Computed values

With DFT-PBEsol, we obtain for SnPbGeSiO₈ in Pmmm, No. 47 (remark: doubtful: the cell and its end members may not have kept one structure) a mixing energy relative to Sn₂GeSiO₈ and Pb₂GeSiO₈ in the Pmmm structure of -6.451 meV/atom.